Calculations on Cs2CdS2 (#72) with r2SCAN+rVV10 yield a shear modulus of 5 GPa and a Young's modulus of 15 GPa.
With r2SCANh, we obtain for SrMn2F6 (#162) a largest atomic moment of 4.27 μB, a magnetisation of 0.86 T and a lead of parallel spins over the best other order of 0.0 meV per magnetic atom.
Calculations on NaErTi2O6 (#26) with TASK (remark: 4f levels left out) yield a calculated excess of the least direct gap over the band gap in TASK of 0.03 eV.
Calculations on AuHf8Zr7O32 (#1) with PBE0 yield a density of 8.55 g/cm³ and an energy above competing phases of 67 meV/atom.
With r2SCAN+rVV10, we obtain for GaAlAsP (#24) a volume of 21 Å³ per atom.
Calculations on Ba2SiTe4 (#11) with HSE yield a calculated band gap of 1.8 eV.
Calculations on Si-III with r²SCAN yield a formation energy of 0.2 eV per atom.
Calculations on TiSCl (#59) with r2SCAN+rVV10 yield a calculated band gap of 0.0 eV.
With r²SCAN, we obtain for PrMoO4Br(100) surface (#12) (remark: on (100), next to Mo and O) a barrier to splitting adsorbed H2 in r2SCAN of 1.94 eV, a barrier to splitting gaseous H2 in r2SCAN of 1.787 eV, an energy of H2's fragments side by side in r2SCAN of 0.68 eV and a transition-state energy for splitting H2 in r2SCAN of 1.79 eV.
Calculations on YSeS (#71) with the study of doping limits (r2SCAN, against HSE06's band edges) yield a p-type doping limit above the valence-band top of 0.95 eV.
With r2SCAN, from the elastic constants, we obtain for NaBiTe2 (R-3m) a longitudinal sound speed of a polycrystal of 2.97 km/s, a shear sound speed of a polycrystal of 1.72 km/s and a Debye temperature from the elastic constants of 174 K.
With r²SCAN, we obtain for the (10-11) surface of Sc9Mg3O2 (P-3m1) an adsorption energy of whole H2 in r2SCAN of -0.31 eV.
Calculations on Mg3Pd4In2 (#166) with r2SCAN+rVV10 yield a mean surface energy of the equilibrium shape of 1.366 J/m², a share of the equilibrium shape on its main form of face of 31 %, a flatness of the equilibrium shape of 1.01, an elongation of the equilibrium shape of 1, a sphericity of the equilibrium shape of 0.95 and a formation energy of a 5 nm particle of -0.462 eV per atom.
With r2SCAN+rVV10, we obtain for BiInS2(10-17) surface (#166) a surface energy of 0.3 J/m².
Calculations on K3Tl3SnO8 (#166) with HSE yield a calculated least direct gap of 2.42 eV and a calculated band gap with spin-orbit coupling of 2.29 eV.
Calculations on BiMnO(AsO4) (#2) with HSE yield a calculated band gap of 3.5 eV.
Calculations on perovskite HoScO3 with r2SCAN+rVV10 yield a bulk modulus of 187 GPa.
With RPBE, we obtain for Ru3Ir5(114) surface (#119) an adsorption energy of whole N2 in RPBE of -0.37 eV.
Calculations on CdGa2Te3 (P1) (no spin) with r2SCAN+rVV10 yield a density of 5.34 g/cm³ and a cohesive energy of 2.72 eV/atom.
Calculations on RbSnBr3 (Pnma) with r2SCAN+rVV10 yield a volume of 33 Å³ per atom.
Calculations on Cu(Cd) in Cd2Zn2TeSe3 (#5) with r2SCAN+rVV10, against HSE06's band edges yield a defect's acceptor level, above the valence-band top of 0.87 eV, a defect's deepest level, from the nearer band edge of 0.87 eV, a peak of the defect's emission of 0.73 eV and a defect's classical barrier to capture of 0.77 eV.
Calculations on ZrCuSi(101) surface (#62) with r²SCAN yield a work function of 3.5 eV.
With r2SCAN+rVV10, we obtain for Sc3CO2 (#71) a density of 4.31 g/cm³, an energy above competing phases of -46 meV/atom, a cohesive energy of 6.96 eV/atom and a states at Fermi level of 0.22 per eV per atom.
Calculations on SrAg2In2 (#62) with r²SCAN yield a net magnetic moment of 0.0 μB per atom.
With r2SCAN+rVV10, we obtain for the (0001) surface of Y4SnN3 (P63/mmc) a surface energy of 2.0 J/m².
Calculations on KYS2 (#166) with r2SCAN+rVV10 yield a formation energy of -2.2 eV per atom.
With r²SCAN, we obtain for LaAl12(101) surface (#139) a surface energy of 0.9 J/m².
With r²SCAN, we obtain for Ca3Pt2Ge3 (Cmcm) a net magnetic moment of 0.0 μB per atom.
With r²SCAN, we obtain for a dilute Hg solute in Cr (Pm-3n) a change of volume by one atom of Hg on Cr's site of 7.7 Å³.
Calculations on Pr2Co2Al(011) surface (#71) (no spin) with GGA-PBEsol yield a surface energy of 1.3 J/m².
Calculations on CaNi3ZnAl (#187) with LDA yield a formation energy of -0.4 eV per atom.
With r2SCAN+rVV10, we obtain for Ca2Au2Bi (#65) a calculated band gap of 0.0 eV.